Simulation summary

Formula & Symmetry & Case & Theory & Result \\
\hline
Fr$_2$PaOF$_5$ & #107 & - & r2SCAN+rVV10 & mass density 6.19 g/cc; E$_{compound}$ − E$_{competing}$ phases 91 meV/atom \\
Cs2I3 & P-3m1 & - & r2SCAN+rVV10 & computed band gap 2.13 eV \\
YV$_6$Sn$_6$ & #191 & - & r2SCAN+rVV10 & cell volume per atom 18.2 Å³ per atom \\
W$_4$MnFeB$_4$ & #83 & - & r2SCAN & cell volume per atom 10.6 Å³ per atom \\
LaSc$_6$S$_8$ & #148 & - & PBE & mass density 3.21 g/cc; E$_{compound}$ − E$_{competing}$ phases 237 meV/atom; cohesive energy E$_c$ 5.30 eV per atom; Fermi-level density of states 0.65 per eV per atom \\
ThRh$_3$B & #221 & - & r2SCAN & mass density 11.91 g/cc; cohesive energy E$_c$ 6.62 eV per atom; Fermi-level density of states 0.08 per eV per atom \\
KNaNi2H6 & P63/mmc & - & r2SCAN & cell volume per atom 9.6 Å³ per atom \\
NaLiS & #129 & - & r2SCANh & formation energy -1.42 eV per atom \\
RbNaPtTe$_2$ & #59 & - & r2SCAN+rVV10 & mass density 6.08 g/cc; cohesive energy E$_c$ 3.46 eV per atom \\
YRhIr$_2$B$_2$ & #65 & - & r2SCAN & magnetic moment 0.00 μB per atom \\
Cu$_2$MnVS$_4$ & #111 & - & r2SCAN & mass density 3.63 g/cc; E$_{compound}$ − E$_{competing}$ phases 81 meV/atom; cohesive energy E$_c$ 4.23 eV per atom \\
Cs3Fe5O10 & P1 & - & r2SCAN+U & max. atomic moment 3.63 μ_B; volume magnetization μ$_{0M}$ 0.00 T; min(E$_{non}$-FM) − E$_{FM}$ -152 meV per magnetic atom \\
AsOCl$_3$ & #36 & - & rev-vdW-DF2 & formation energy -0.72 eV per atom \\
RbSnAs & #186 & - & r2SCAN+rVV10 & cell volume per atom 33.0 Å³ per atom \\
MnAl$_2$O$_4$ spinel & - & double counting: following, kelvin: 600 & PBEsol+DMFT at 600 K with no U on the anions & magnetic-ion contribution to the states at the poorer edge of the DMFT gap (0 if there is no gap or a wide band sets it) 0.0 % \\
LiCu$_3$Br$_3$Cl & #160 & - & HSE06 & computed minimum vertical gap between the valence and conduction bands 2.88 eV \\